Li2CrMnO4 (C2/c)
functional: PBE+U
theoretical E$_g$ sampled on the k-grid (possibly larger than the full-zone gap, set to 0 when less than 0.1 eV): 1.60 eV

C$_4$CrLa$_2$ (Ibam)
functional: DFT (PBE)
theoretical E$_g$ sampled on the k-grid (possibly larger than the full-zone gap, set to 0 when less than 0.1 eV): 0.00 eV

NaMnVF6 (P42nm)
functional: PBE+U
theoretical E$_g$ sampled on the k-grid (possibly larger than the full-zone gap, set to 0 when less than 0.1 eV): 2.53 eV

As$_3$Ni$_2$RuTi$_3$ (Amm2)
functional: DFT (PBE)
theoretical E$_g$ sampled on the k-grid (possibly larger than the full-zone gap, set to 0 when less than 0.1 eV): 0.00 eV

GdMg$_3$Ni$_8$ (R3m)
functional: PBE+U
theoretical E$_g$ sampled on the k-grid (possibly larger than the full-zone gap, set to 0 when less than 0.1 eV): 0.00 eV

B$_6$Fe$_3$Rh$_{20}$ (Fm$\bar{3}$m)
functional: DFT (PBE)
theoretical E$_g$ sampled on the k-grid (possibly larger than the full-zone gap, set to 0 when less than 0.1 eV): 0.00 eV

Pb2Ni2OF6 (Fd-3m)
functional: r2SCAN meta-GGA
theoretical E$_g$ sampled on the k-grid (possibly larger than the full-zone gap, set to 0 when less than 0.1 eV): 1.45 eV

Cr$_2$LiO$_{10}$Te$_2$ (C2/m)
functional: r2SCAN meta-GGA
theoretical E$_g$ sampled on the k-grid (possibly larger than the full-zone gap, set to 0 when less than 0.1 eV): 0.00 eV